gaseous Ru(OH)4, name: tetrahydroxoruthenium; ωB97X-D3(BJ); shortest Ru-O distance (center to ligand): 1.818 Å; longest Ru-O distance (center to ligand): 1.942 Å; smallest O-Ru-O angle: 89 degrees; largest O-Ru-O angle: 120 degrees